{"compound": "AlBeAsPo", "space_group": "R3m, No. 160", "system": "temperature: 300", "method": "Boltzmann equation in PET-MAD, on a structure that the potential relaxed and DFT didn't", "share of the lattice thermal conductivity that is tunnelling between modes at 300 K by the Boltzmann equation in a learned potential [%]": 0.00, "share of the heat-carrying phonons' scattering that is by four-phonon collisions at 300 K by the Boltzmann equation in a learned potential [%]": 11.0, "free path beyond which half of the heat is carried at 300 K by the Boltzmann equation in a learned potential [nm]": 196.5, "lattice thermal conductivity along a at 300 K by the Boltzmann equation in a learned potential [W/(m K)]": 52.14, "lattice thermal conductivity along b at 300 K by the Boltzmann equation in a learned potential [W/(m K)]": 52.14, "lattice thermal conductivity along c at 300 K by the Boltzmann equation in a learned potential [W/(m K)]": 36.12}
{"compound": "ordered PdPtTe0.5SeS0.5", "space_group": "P-1, No. 2", "system": "temperature: 300", "method": "Boltzmann equation in PET-MAD, on a structure that the potential relaxed and DFT didn't", "share of the lattice thermal conductivity that is tunnelling between modes at 300 K by the Boltzmann equation in a learned potential [%]": 2.82, "share of the heat-carrying phonons' scattering that is by four-phonon collisions at 300 K by the Boltzmann equation in a learned potential [%]": 8.8, "free path beyond which half of the heat is carried at 300 K by the Boltzmann equation in a learned potential [nm]": 113.5, "lattice thermal conductivity along a at 300 K by the Boltzmann equation in a learned potential [W/(m K)]": 6.47, "lattice thermal conductivity along b at 300 K by the Boltzmann equation in a learned potential [W/(m K)]": 6.17, "lattice thermal conductivity along c at 300 K by the Boltzmann equation in a learned potential [W/(m K)]": 5.48}
{"compound": "ordered Ga0.25Al0.75As", "space_group": "P-43m, No. 215", "system": "temperature: 300", "method": "Boltzmann equation in PET-MAD, on a structure that the potential relaxed and DFT didn't", "share of the lattice thermal conductivity that is tunnelling between modes at 300 K by the Boltzmann equation in a learned potential [%]": 1.00, "share of the heat-carrying phonons' scattering that is by four-phonon collisions at 300 K by the Boltzmann equation in a learned potential [%]": 13.0, "free path beyond which half of the heat is carried at 300 K by the Boltzmann equation in a learned potential [nm]": 284.2, "lattice thermal conductivity along a at 300 K by the Boltzmann equation in a learned potential [W/(m K)]": 44.16, "lattice thermal conductivity along b at 300 K by the Boltzmann equation in a learned potential [W/(m K)]": 44.16, "lattice thermal conductivity along c at 300 K by the Boltzmann equation in a learned potential [W/(m K)]": 44.16}
{"compound": "Ta4Cu2O11", "space_group": "C2/c, No. 15", "system": "temperature: 300", "method": "Boltzmann equation in PET-OMat, on a structure that the potential relaxed and DFT didn't", "share of the lattice thermal conductivity that is tunnelling between modes at 300 K by the Boltzmann equation in a learned potential [%]": 24.27, "share of the heat-carrying phonons' scattering that is by four-phonon collisions at 300 K by the Boltzmann equation in a learned potential [%]": 8.0, "free path beyond which half of the heat is carried at 300 K by the Boltzmann equation in a learned potential [nm]": 7.8, "lattice thermal conductivity along a at 300 K by the Boltzmann equation in a learned potential [W/(m K)]": 2.08, "lattice thermal conductivity along b at 300 K by the Boltzmann equation in a learned potential [W/(m K)]": 1.98, "lattice thermal conductivity along c at 300 K by the Boltzmann equation in a learned potential [W/(m K)]": 3.44}
{"compound": "VYB2O6", "space_group": "R-3, No. 148", "system": "temperature: 300, grain: 50", "method": "Boltzmann equation in PET-OMat, on a structure that the potential relaxed and DFT didn't", "share of the lattice thermal conductivity that is tunnelling between modes at 300 K by the Boltzmann equation in a learned potential [%]": 4.84, "share of the heat-carrying phonons' scattering that is by four-phonon collisions at 300 K by the Boltzmann equation in a learned potential [%]": 4.7, "free path beyond which half of the heat is carried at 300 K by the Boltzmann equation in a learned potential [nm]": 30.7, "lattice thermal conductivity along a at 300 K by the Boltzmann equation in a learned potential [W/(m K)]": 8.15, "lattice thermal conductivity along b at 300 K by the Boltzmann equation in a learned potential [W/(m K)]": 8.15, "lattice thermal conductivity along c at 300 K by the Boltzmann equation in a learned potential [W/(m K)]": 8.11}
{"compound": "ScSbS3", "space_group": "Pnma, No. 62", "system": "temperature: 300", "method": "Boltzmann equation in PET-MAD, on a structure that the potential relaxed and DFT didn't", "share of the lattice thermal conductivity that is tunnelling between modes at 300 K by the Boltzmann equation in a learned potential [%]": 4.63, "share of the heat-carrying phonons' scattering that is by four-phonon collisions at 300 K by the Boltzmann equation in a learned potential [%]": 7.5, "free path beyond which half of the heat is carried at 300 K by the Boltzmann equation in a learned potential [nm]": 25.2, "lattice thermal conductivity along a at 300 K by the Boltzmann equation in a learned potential [W/(m K)]": 1.38, "lattice thermal conductivity along b at 300 K by the Boltzmann equation in a learned potential [W/(m K)]": 7.31, "lattice thermal conductivity along c at 300 K by the Boltzmann equation in a learned potential [W/(m K)]": 1.74}
{"compound": "Re2WSe4", "space_group": "P-1, No. 2", "system": "temperature: 300", "method": "Boltzmann equation in PET-MAD, on a structure that the potential relaxed and DFT didn't", "share of the lattice thermal conductivity that is tunnelling between modes at 300 K by the Boltzmann equation in a learned potential [%]": 1.38, "share of the heat-carrying phonons' scattering that is by four-phonon collisions at 300 K by the Boltzmann equation in a learned potential [%]": 5.1, "free path beyond which half of the heat is carried at 300 K by the Boltzmann equation in a learned potential [nm]": 92.6, "lattice thermal conductivity along a at 300 K by the Boltzmann equation in a learned potential [W/(m K)]": 5.85, "lattice thermal conductivity along b at 300 K by the Boltzmann equation in a learned potential [W/(m K)]": 5.80, "lattice thermal conductivity along c at 300 K by the Boltzmann equation in a learned potential [W/(m K)]": 5.58}
{"compound": "NaTa3Ir3CuSn2Sb2", "space_group": "R3m", "system": "temperature: 300", "method": "Boltzmann equation in PET-MAD, on a structure that the potential relaxed and DFT didn't", "share of the lattice thermal conductivity that is tunnelling between modes at 300 K by the Boltzmann equation in a learned potential [%]": 1.85, "share of the heat-carrying phonons' scattering that is by four-phonon collisions at 300 K by the Boltzmann equation in a learned potential [%]": 4.9, "free path beyond which half of the heat is carried at 300 K by the Boltzmann equation in a learned potential [nm]": 27.5, "lattice thermal conductivity along a at 300 K by the Boltzmann equation in a learned potential [W/(m K)]": 6.15, "lattice thermal conductivity along b at 300 K by the Boltzmann equation in a learned potential [W/(m K)]": 6.15, "lattice thermal conductivity along c at 300 K by the Boltzmann equation in a learned potential [W/(m K)]": 1.65}
{"compound": "germanium nitride (Ge3N4)", "space_group": "P63/m, No. 176", "system": "temperature: 300", "method": "Boltzmann equation in PET-MAD, on a structure that the potential relaxed and DFT didn't", "share of the lattice thermal conductivity that is tunnelling between modes at 300 K by the Boltzmann equation in a learned potential [%]": 0.45, "share of the heat-carrying phonons' scattering that is by four-phonon collisions at 300 K by the Boltzmann equation in a learned potential [%]": 5.5, "free path beyond which half of the heat is carried at 300 K by the Boltzmann equation in a learned potential [nm]": 82.8, "lattice thermal conductivity along a at 300 K by the Boltzmann equation in a learned potential [W/(m K)]": 33.41, "lattice thermal conductivity along b at 300 K by the Boltzmann equation in a learned potential [W/(m K)]": 33.41, "lattice thermal conductivity along c at 300 K by the Boltzmann equation in a learned potential [W/(m K)]": 100.94}
{"compound": "TiGe2O6", "space_group": "P42/mnm", "system": "temperature: 300", "method": "Boltzmann equation in PET-MAD, on a structure that the potential relaxed and DFT didn't", "share of the lattice thermal conductivity that is tunnelling between modes at 300 K by the Boltzmann equation in a learned potential [%]": 3.76, "share of the heat-carrying phonons' scattering that is by four-phonon collisions at 300 K by the Boltzmann equation in a learned potential [%]": 3.9, "free path beyond which half of the heat is carried at 300 K by the Boltzmann equation in a learned potential [nm]": 49.9, "lattice thermal conductivity along a at 300 K by the Boltzmann equation in a learned potential [W/(m K)]": 17.77, "lattice thermal conductivity along b at 300 K by the Boltzmann equation in a learned potential [W/(m K)]": 17.77, "lattice thermal conductivity along c at 300 K by the Boltzmann equation in a learned potential [W/(m K)]": 23.92}
{"compound": "CaNi2TeO6", "space_group": "R-3", "system": "temperature: 300", "method": "Boltzmann equation in PET-OMat, on a structure that the potential relaxed and DFT didn't", "share of the lattice thermal conductivity that is tunnelling between modes at 300 K by the Boltzmann equation in a learned potential [%]": 2.27, "share of the heat-carrying phonons' scattering that is by four-phonon collisions at 300 K by the Boltzmann equation in a learned potential [%]": 4.4, "free path beyond which half of the heat is carried at 300 K by the Boltzmann equation in a learned potential [nm]": 49.2, "lattice thermal conductivity along a at 300 K by the Boltzmann equation in a learned potential [W/(m K)]": 12.89, "lattice thermal conductivity along b at 300 K by the Boltzmann equation in a learned potential [W/(m K)]": 12.89, "lattice thermal conductivity along c at 300 K by the Boltzmann equation in a learned potential [W/(m K)]": 4.43}
{"compound": "TlAgS2", "space_group": "I-42d", "system": "temperature: 300", "method": "Boltzmann equation in PET-MAD, on a structure that the potential relaxed and DFT didn't", "share of the lattice thermal conductivity that is tunnelling between modes at 300 K by the Boltzmann equation in a learned potential [%]": 8.00, "share of the heat-carrying phonons' scattering that is by four-phonon collisions at 300 K by the Boltzmann equation in a learned potential [%]": 38.0, "free path beyond which half of the heat is carried at 300 K by the Boltzmann equation in a learned potential [nm]": 43.0, "lattice thermal conductivity along a at 300 K by the Boltzmann equation in a learned potential [W/(m K)]": 1.31, "lattice thermal conductivity along b at 300 K by the Boltzmann equation in a learned potential [W/(m K)]": 1.31, "lattice thermal conductivity along c at 300 K by the Boltzmann equation in a learned potential [W/(m K)]": 1.43}
{"compound": "HgCuCsSiTe4", "space_group": "P31, No. 144", "system": "temperature: 300", "method": "Boltzmann equation in PET-MAD, on a structure that the potential relaxed and DFT didn't", "share of the lattice thermal conductivity that is tunnelling between modes at 300 K by the Boltzmann equation in a learned potential [%]": 42.32, "share of the heat-carrying phonons' scattering that is by four-phonon collisions at 300 K by the Boltzmann equation in a learned potential [%]": 14.9, "free path beyond which half of the heat is carried at 300 K by the Boltzmann equation in a learned potential [nm]": 17.8, "lattice thermal conductivity along a at 300 K by the Boltzmann equation in a learned potential [W/(m K)]": 0.33, "lattice thermal conductivity along b at 300 K by the Boltzmann equation in a learned potential [W/(m K)]": 0.33, "lattice thermal conductivity along c at 300 K by the Boltzmann equation in a learned potential [W/(m K)]": 0.39}
{"compound": "CsCuO", "space_group": "I4/mmm", "system": "temperature: 300", "method": "Boltzmann equation in PET-MAD, on a structure that the potential relaxed and DFT didn't", "share of the lattice thermal conductivity that is tunnelling between modes at 300 K by the Boltzmann equation in a learned potential [%]": 11.58, "share of the heat-carrying phonons' scattering that is by four-phonon collisions at 300 K by the Boltzmann equation in a learned potential [%]": 11.4, "free path beyond which half of the heat is carried at 300 K by the Boltzmann equation in a learned potential [nm]": 14.5, "lattice thermal conductivity along a at 300 K by the Boltzmann equation in a learned potential [W/(m K)]": 1.17, "lattice thermal conductivity along b at 300 K by the Boltzmann equation in a learned potential [W/(m K)]": 1.17, "lattice thermal conductivity along c at 300 K by the Boltzmann equation in a learned potential [W/(m K)]": 1.38}
{"compound": "CaLiN", "space_group": "Pnma, No. 62", "system": "temperature: 300", "method": "Boltzmann equation in PET-MAD, on a structure that the potential relaxed and DFT didn't", "share of the lattice thermal conductivity that is tunnelling between modes at 300 K by the Boltzmann equation in a learned potential [%]": 4.50, "share of the heat-carrying phonons' scattering that is by four-phonon collisions at 300 K by the Boltzmann equation in a learned potential [%]": 3.9, "free path beyond which half of the heat is carried at 300 K by the Boltzmann equation in a learned potential [nm]": 22.0, "lattice thermal conductivity along a at 300 K by the Boltzmann equation in a learned potential [W/(m K)]": 7.80, "lattice thermal conductivity along b at 300 K by the Boltzmann equation in a learned potential [W/(m K)]": 11.73, "lattice thermal conductivity along c at 300 K by the Boltzmann equation in a learned potential [W/(m K)]": 6.58}
{"compound": "PrCa2As2Br", "space_group": "P-3m1, No. 164", "system": "temperature: 300", "method": "Boltzmann equation in PET-OMat, on a structure that the potential relaxed and DFT didn't", "share of the lattice thermal conductivity that is tunnelling between modes at 300 K by the Boltzmann equation in a learned potential [%]": 8.59, "share of the heat-carrying phonons' scattering that is by four-phonon collisions at 300 K by the Boltzmann equation in a learned potential [%]": 24.1, "free path beyond which half of the heat is carried at 300 K by the Boltzmann equation in a learned potential [nm]": 6.0, "lattice thermal conductivity along a at 300 K by the Boltzmann equation in a learned potential [W/(m K)]": 1.61, "lattice thermal conductivity along b at 300 K by the Boltzmann equation in a learned potential [W/(m K)]": 1.61, "lattice thermal conductivity along c at 300 K by the Boltzmann equation in a learned potential [W/(m K)]": 0.55}